{"compound": "cubic In4AsN3", "space_group": "Pm-3m", "method": "HSE06", "remark": "doubtful: the cell and its end members may not have kept one structure", "energy of mixing from InN and InAs in the Fm-3m structure [meV/atom]": 451.1}